First-principles data

Sr2CoTcO6 in I4/m, (100) surface, 8.2 Å film
functional: r²SCAN
remark: not the ground state
mean distance to the nearest neighbour: 1.963 Å
distance between the film's outermost nuclei: 8.219 Å
shortest distance between two atoms: 1.712 Å

Y2Cr2C3 in C2/m, (010) surface, 8.4 Å film
functional: rMS-RPBEl
density of states within about 0.2 eV of the Fermi level: 0.539 states/eV per atom

Zr3V3C in Fd-3m, No. 227, Si on the C site, on 1 of 4 sublattice sites
functional: r²SCAN
substitution energy: 1.83 eV

Mg4CuO5 in I4/mmm, Ag substituting for Cu, 1 in 5
functional: GGA-PBEsol
remark: doubtful
substitution energy: 1.33 eV